Calculated properties

We ran HSE12s on RhCo2NiAg2 [P1] and found that its computed VBM–CBM gap is 0.0 eV.